First-principles data

| crystal | system | functional | remark | result |
|---|---|---|---|---|
| Si(OH)₃-SiH₂OH + HO₂⁻ reaction in water (Si–Si bond oxidation, silicon cluster model) | 1 M etchant, +3 explicit H2O, multi-step oxidation | DLPNO-CCSD(T)/CBS//B3LYP-D4 plus ωB97M-V/SMD solvation | this method missed its lab check; the change with temperature is unreliable; rough, as its top isn't a saddle | log10 of the Eyring rate per bond in s⁻¹ (80 °C, 1 mol/L of etchant) 8.5 |
| N substituting for O at the 180° domain wall on (100) in ferroelectric orthorhombic (Pca2_1) Hf₀.₅Zr₀.₅O₂ | wall propagation with each O staying in its own cation tetrahedron, tetragonal mode unflipped, zero polar-layer shift, (001)-layered cations, defect charge -1, 4-fold O site at (0.25, 0.25, 0.25) of the nonpolar prototype cell, areal defect density 1/(51 Å²) | PBEsol on r²SCAN+rVV10 geometries | not checked against measurements; depends on the cell's width | barrier for the same area of wall without the defect 0.294 eV |
| one adsorbed Rh atom at a close-packed step edge of Rh(100) | - | transition-state theory on r²SCAN+rVV10 with PBEsol's prefactor | this method missed its lab check on barriers; the program warned about an electronic state; the slab's magnetism may be an artefact | rate per path of hopping along the step's foot (25 °C) 0.62 s⁻¹; rate per path of hopping along the step's foot (100 °C) 240 s⁻¹; rate per path of hopping along the step's foot (250 °C) 220000 s⁻¹; rate per path of hopping along the step's foot (400 °C) 9.5e+06 s⁻¹ |
| clean (0001) facet of Ru | (cyclopentadienyl)tris(dimethylamido)hafnium adsorbed on a full inhibitor layer of pivalic acid (bound by tBuCOOH → C5H9O2* + ½ H2; 3.8 per nm²), less one molecule per cell,, 1.57 nm² surface unit cell | r²SCAN+rVV10 | not checked against measurements | molecular adsorption energy (negative if bound) -0.75 eV |